ordered Hf0.25Ti0.25Zr0.5N (Cm), 1 + 1 superlattice | optB86b-vdW | mean density of states in a window of roughly ±0.4 eV centred on E_F: 0.382 states/eV per atom
Cu3RhN (Pm-3m) | PBEsol (remark: doubtful) | mean density of states in a window of roughly ±0.4 eV centred on E_F: 0.661 states/eV per atom